DFT results

According to PBE+SOC, a (110) film of MgRh (about 11 Å thick) has a density of states within about 0.2 eV of the Fermi energy of 0.827 states/eV per atom.